Calculated properties

Crystal	System	Method	Remark	Result
W(110) (clean surface)	reaction [C4H9S]* + TaCl5 → Cl* + [C4H9S]TaCl4 at a full inhibitor layer of butanethiol (bound by BuSH → C4H9S* + ½ H2; 6.1 per nm²), 10 Pa gas pressure, 1.48 nm² cell	transition-state theory on rev-vdW-DF2//r²SCAN+rVV10	not checked against measurements; from a constrained structure, not a true saddle; the final products' energy is unknown; with estimated vibrations	log10 of the net rate per site in s⁻¹ at 250 °C, for this reaction in the absence of competing ones -31.3; log10 of the net rate per site in s⁻¹ at 400 °C, for this reaction in the absence of competing ones -24.5; log10 of the net rate per site in s⁻¹ at 550 °C, for this reaction in the absence of competing ones -20.2
methylated amorphous SiO2 (a model of SiOCH), with 2.8 Si-CH3 and 1.4 OH per nm², carrying the product of O-H* + Mo(C6H6)2 → O-Mo(C6H6)(C6H6·H)*	reaction Mo(C6H6)(C6H6·H)* + H2 → Mo(C6H6·H)(H2)* + C6H6 (with the co-reactant's H-H bond parted), 10 Pa gas pressure, 1.45 nm² cell	transition-state theory on ωB97M-V//r²SCAN+rVV10	not checked against measurements; a lower path may exist; one patch of a glass that a learned potential made; the adsorbed product is no minimum; the slab may have a lower form	log10 of the net rate per site in s⁻¹ at 150 °C, for this reaction in the absence of competing ones -7.2; log10 of the net rate per site in s⁻¹ at 250 °C, for this reaction in the absence of competing ones -5.2; log10 of the net rate per site in s⁻¹ at 350 °C, for this reaction in the absence of competing ones -3.7; log10 of the net rate per site in s⁻¹ at 450 °C, for this reaction in the absence of competing ones -2.7
Mo(110) (clean surface)	reaction MoF6 → MoF4* + F* + F* at a full inhibitor layer of acetylacetone (enol) (bound by Hacac → C5H7O2* + ½ H2; 3.3 per nm²), 10 Pa gas pressure, 1.54 nm² cell	transition-state theory on optB88-vdW//r²SCAN+rVV10	not checked against measurements; each molecule is taken to wait as the bound ion; the adsorbed precursor is ionized, so this holds only at about one per cell; the inhibitors move aside, over an unknown barrier; the product can fall back, so it assumes a further step that takes 1 s; with estimated vibrations	log10 of the net rate per site in s⁻¹ at 250 °C, for this reaction in the absence of competing ones -6.5; log10 of the net rate per site in s⁻¹ at 400 °C, for this reaction in the absence of competing ones -5.8; log10 of the net rate per site in s⁻¹ at 550 °C, for this reaction in the absence of competing ones -6.8
Pt(111) (clean surface)	reaction C6H17N2Si* → CH2* + C5H15N2Si* at a full inhibitor layer of bis(dimethylamino)dimethylsilane (bound by SiMe2(NMe2)2 → SiC6H17N2* + ½ H2; 1.2 per nm²), 1.67 nm² of surface per supercell	transition-state theory on optB88-vdW//r²SCAN+rVV10	r2SCAN+rVV10 missed its lab check on layers' densities and losses; faster ways of decomposing weren't searched; the product can fall back, so it assumes a further step that takes 1 s; the products may lie far above their lowest places; with estimated vibrations	log10 of the net rate per site in s⁻¹ at 150 °C, for this reaction in the absence of competing ones -1.6; log10 of the net rate per site in s⁻¹ at 250 °C, for this reaction in the absence of competing ones -0.4; log10 of the net rate per site in s⁻¹ at 350 °C, for this reaction in the absence of competing ones -0.3; log10 of the net rate per site in s⁻¹ at 450 °C, for this reaction in the absence of competing ones -0.3
a-HfO2 with a surface OH coverage of 6.7 per nm²	reaction O-H* + HfCl4 → O-HfCl3* + HCl at a full inhibitor layer of 1,2,4-triazole (bound by triazole + OH* → C2H2N3* + H2O; 4.2 per nm²), less one molecule per cell,, 10 Pa gas pressure, 1.19 nm² cell	transition-state theory on ωB97M-V//r²SCAN+rVV10	not checked against measurements; an unconfirmed saddle; one patch of a glass that a learned potential made; other bonds change too; with estimated vibrations	log10 of the net rate per site in s⁻¹ at 150 °C, for this reaction in the absence of competing ones -1.4; log10 of the net rate per site in s⁻¹ at 250 °C, for this reaction in the absence of competing ones 1.3; log10 of the net rate per site in s⁻¹ at 350 °C, for this reaction in the absence of competing ones 1.9
Ru(10-10) (clean surface)	reaction MoCl5 → MoCl4* + Cl* at a full inhibitor layer of (dimethylamino)trimethylsilane (bound by SiMe3(NMe2) → SiC5H14N* + ½ H2; 2.2 per nm²), less one molecule per cell,, 10 Pa gas pressure, 0.92 nm² cell	transition-state theory on optB88-vdW//r²SCAN+rVV10	not checked against measurements; its electronic state is in doubt; r2SCAN+rVV10's magnetism here may be an artefact; the product can fall back, so it assumes a further step that takes 1 s; with estimated vibrations	log10 of the net rate per site in s⁻¹ at 250 °C, for this reaction in the absence of competing ones 1.1; log10 of the net rate per site in s⁻¹ at 400 °C, for this reaction in the absence of competing ones 1.0; log10 of the net rate per site in s⁻¹ at 550 °C, for this reaction in the absence of competing ones 0.9
TiN (100), bare	reaction Mo(CO)6 → Mo(CO)5* + CO* at a full inhibitor layer of butanal (bound by butanal → C4H7O* + ½ H2; 5.6 per nm²), less one molecule per cell,, 10 Pa gas pressure, 1.78 nm² cell	transition-state theory on r²SCAN+rVV10	not checked against measurements; other bonds change too; the inhibitors move aside, over an unknown barrier; the product can fall back, so it assumes a further step that takes 1 s; with estimated vibrations	log10 of the net rate per site in s⁻¹ at 150 °C, for this reaction in the absence of competing ones -21.8; log10 of the net rate per site in s⁻¹ at 250 °C, for this reaction in the absence of competing ones -20.7; log10 of the net rate per site in s⁻¹ at 350 °C, for this reaction in the absence of competing ones -19.9
a-Al2O3 with a surface OH coverage of 7.2 per nm²	reaction MoCl5 → MoCl4* + Cl* at a full inhibitor layer of octylphosphonic acid (bound by OctPO3H2 → OctPO3H2*; 4.5 per nm²), 10 Pa gas pressure, 1.11 nm² cell	transition-state theory on r²SCAN+rVV10	not checked against measurements; from a constrained structure, not a true saddle; one patch of a glass that a learned potential made; the final products' energy is unknown; the reference layer relaxed to a lower form; the slab has a lower form; with estimated vibrations	log10 of the net rate per site in s⁻¹ at 250 °C, for this reaction in the absence of competing ones -43.9; log10 of the net rate per site in s⁻¹ at 400 °C, for this reaction in the absence of competing ones -34.6; log10 of the net rate per site in s⁻¹ at 550 °C, for this reaction in the absence of competing ones -28.7
hydroxylated (-111) surface of monoclinic ZrO2, with 4.5 bridging OH groups per nm²	reaction O-H* + Zr(NMe2)4 → O-Zr(NMe2)3* + HNMe2 (Zr(NMe2)4 = tetrakis(dimethylamido)zirconium) at a full inhibitor layer of aniline (bound by aniline + OH* → C6H6N* + H2O; 2.3 per nm²), less one molecule per cell,, 10 Pa gas pressure, 1.33 nm² cell	transition-state theory on r²SCAN+rVV10	not checked against measurements; other bonds change too; with estimated vibrations	log10 of the net rate per site in s⁻¹ at 150 °C, for this reaction in the absence of competing ones 4.2; log10 of the net rate per site in s⁻¹ at 250 °C, for this reaction in the absence of competing ones 4.1; log10 of the net rate per site in s⁻¹ at 350 °C, for this reaction in the absence of competing ones 4.1
bare Cu(111)	reaction C3H7O* → C3H7* + O* at a full inhibitor layer of isopropanol (bound by iPrOH → C3H7O* + ½ H2; 3.4 per nm²), 1.48 nm² cell	transition-state theory on rev-vdW-DF2//r²SCAN+rVV10	r2SCAN+rVV10 missed its lab check on layers' densities and losses; the product can fall back, so it assumes a further step that takes 1 s; the products may lie far above their lowest places; with estimated vibrations	log10 of the net rate per site in s⁻¹ at 150 °C, for this reaction in the absence of competing ones -14.7; log10 of the net rate per site in s⁻¹ at 250 °C, for this reaction in the absence of competing ones -11.8; log10 of the net rate per site in s⁻¹ at 350 °C, for this reaction in the absence of competing ones -9.9; log10 of the net rate per site in s⁻¹ at 450 °C, for this reaction in the absence of competing ones -8.5
2×1-reconstructed Si(100) with both atoms of each dimer terminated by one Cl apiece	reaction MoCl5 → MoCl4(Cl)* + Cl* (in which the surface's Si-Cl bond parts, with what it took from the surface in brackets), 10 Pa gas pressure, 1.18 nm² cell	transition-state theory on optB88-vdW//r²SCAN+rVV10	r2SCAN+rVV10 missed its lab check on sticking probabilities; the product can fall back, so it assumes a further step that takes 1 s	log10 of the net rate per site in s⁻¹ at 150 °C, for this reaction in the absence of competing ones -8.3; log10 of the net rate per site in s⁻¹ at 250 °C, for this reaction in the absence of competing ones -9.2; log10 of the net rate per site in s⁻¹ at 350 °C, for this reaction in the absence of competing ones -9.7; log10 of the net rate per site in s⁻¹ at 450 °C, for this reaction in the absence of competing ones -10.1
bare cubic TaN(100), distorted	reaction Hacac → C5H8O2* (in which its C bonds to the surface's N; Hacac = acetylacetone (enol)), 1.54 nm² cell, gas at 10 Pa	transition-state theory on optB88-vdW//r²SCAN+rVV10	r2SCAN+rVV10 missed its lab check on sticking probabilities; a structure isn't fully relaxed; its electronic state is in doubt; the ideal slab's distortion is peculiar to this cell; the product can fall back, so it assumes a further step that takes 1 s; with estimated vibrations	log10 of the net rate per site in s⁻¹ at 150 °C, for this reaction in the absence of competing ones -13.2; log10 of the net rate per site in s⁻¹ at 250 °C, for this reaction in the absence of competing ones -10.7; log10 of the net rate per site in s⁻¹ at 350 °C, for this reaction in the absence of competing ones -9.0; log10 of the net rate per site in s⁻¹ at 450 °C, for this reaction in the absence of competing ones -7.8
Cu2O(100) (5.6 bridging OH/nm², a model of copper's native oxide) after O-H* + MoOCl4 → O-MoOCl3* + HCl, with its product in place	reaction MoOCl3* + H2 → MoHOCl2* + HCl, 10 Pa gas pressure, 1.43 nm² cell	transition-state theory on r²SCAN+rVV10	not checked against measurements; the precursor's own reaction is doubtful	log10 of the net rate per site in s⁻¹ at 150 °C, for this reaction in the absence of competing ones -10.2; log10 of the net rate per site in s⁻¹ at 250 °C, for this reaction in the absence of competing ones -7.4; log10 of the net rate per site in s⁻¹ at 350 °C, for this reaction in the absence of competing ones -5.7; log10 of the net rate per site in s⁻¹ at 450 °C, for this reaction in the absence of competing ones -4.5
amorphous Si3N4 with 4.3 NH2 and 4.3 NH per nm²	reaction Ru(tmm)(CO)3 → Ru(tmm)(CO)2* + CO (Ru(tmm)(CO)3 = tricarbonyl(trimethylenemethane)ruthenium) at a full inhibitor layer of octylphosphonic acid (bound by OctPO3H2 + NH2* → PC8H18O3* + NH3; 4.3 per nm²), less one molecule per cell,, 1.16 nm² cell, gas at 10 Pa	transition-state theory on rev-vdW-DF2//r²SCAN+rVV10	not checked against measurements; a lower path may exist; a structure isn't fully relaxed; energies may be too low, as the slab itself rearranged; from a constrained structure, not a true saddle; its edge-sharing tetrahedra may be unusually reactive; one patch of a glass that a learned potential made; the final products' energy is unknown; the reference layer relaxed to a lower form; the slab has a lower form; with estimated vibrations	log10 of the net rate per site in s⁻¹ at 150 °C, for this reaction in the absence of competing ones -75.9; log10 of the net rate per site in s⁻¹ at 250 °C, for this reaction in the absence of competing ones -61.5; log10 of the net rate per site in s⁻¹ at 350 °C, for this reaction in the absence of competing ones -51.6
native oxide of Co metal (wurtzite CoO(0001) model, 5.7 bridging OH groups per nm²)	reaction Ru(EtCp)2 → C14H17Ru* + H* (by C-H scission, and then H2O leaves to the gas; Ru(EtCp)2 = bis(ethylcyclopentadienyl)ruthenium) at a full inhibitor layer of 3-hexyne (bound by hexyne + H* → C6H11*; 2.8 per nm²), less one molecule per cell,, 10 Pa gas pressure, 1.40 nm² cell	transition-state theory on optB88-vdW//r²SCAN+rVV10	not checked against measurements; this method nearly closes the oxide's gap; with estimated vibrations	log10 of the net rate per site in s⁻¹ at 150 °C, for this reaction in the absence of competing ones -7.1; log10 of the net rate per site in s⁻¹ at 250 °C, for this reaction in the absence of competing ones -5.3; log10 of the net rate per site in s⁻¹ at 350 °C, for this reaction in the absence of competing ones -4.4
a-Ta2O5 with a surface OH coverage of 4.7 per nm²	reaction MoCl5 → MoCl4* + Cl* at a full inhibitor layer of butanethiol (bound by BuSH + OH* → C4H9S* + H2O; 3.1 per nm²), less one molecule per cell,, 10 Pa gas pressure, 1.27 nm² cell	transition-state theory on r²SCAN+rVV10	not checked against measurements; from a constrained structure, not a true saddle; in the adsorbed product the ligand only bridges to the surface; no saddle was found; one patch of a glass that a learned potential made; other bonds change too; the inhibitors move aside, over an unknown barrier; the product can fall back, so it assumes a further step that takes 1 s; the slab has a lower form; with estimated vibrations	log10 of the net rate per site in s⁻¹ at 250 °C, for this reaction in the absence of competing ones 2.2; log10 of the net rate per site in s⁻¹ at 400 °C, for this reaction in the absence of competing ones -1.1; log10 of the net rate per site in s⁻¹ at 550 °C, for this reaction in the absence of competing ones -3.3
Rh(111) (clean surface)	reaction Ru(EtCp)2 → Ru(EtCp)* + EtCp* (Ru(EtCp)2 = bis(ethylcyclopentadienyl)ruthenium) at a full inhibitor layer of aniline (bound by aniline → C6H6N* + ½ H2; 3.0 per nm²), 10 Pa gas pressure, 0.99 nm² cell	transition-state theory on r²SCAN+rVV10	not checked against measurements; a product has no bond to the surface, and might desorb; an unconfirmed saddle; crowded by its periodic images; r2SCAN+rVV10's magnetism here may be an artefact; the inhibitors move aside, over an unknown barrier; the product can fall back, so it assumes a further step that takes 1 s; with estimated vibrations	log10 of the net rate per site in s⁻¹ at 150 °C, for this reaction in the absence of competing ones -35.0; log10 of the net rate per site in s⁻¹ at 250 °C, for this reaction in the absence of competing ones -29.3; log10 of the net rate per site in s⁻¹ at 350 °C, for this reaction in the absence of competing ones -26.7
W native oxide, modeled as a-WO3 with 4.1 OH/nm²	reaction MoO2(acac)2 → MoO2(acac)* + acac* (MoO2(acac)2 = bis(acetylacetonato)dioxomolybdenum), 10 Pa gas pressure, 1.46 nm² cell	transition-state theory on rev-vdW-DF2//r²SCAN+rVV10	this method missed its lab check on sticking probabilities; a higher saddle may lie on the way; an approximate top, which may be no true saddle; one patch of a glass that a learned potential made; the product can fall back, so it assumes a further step that takes 1 s; with estimated vibrations	log10 of the net rate per site in s⁻¹ at 150 °C, for this reaction in the absence of competing ones 0.4; log10 of the net rate per site in s⁻¹ at 250 °C, for this reaction in the absence of competing ones -1.7; log10 of the net rate per site in s⁻¹ at 350 °C, for this reaction in the absence of competing ones -4.3; log10 of the net rate per site in s⁻¹ at 450 °C, for this reaction in the absence of competing ones -6.1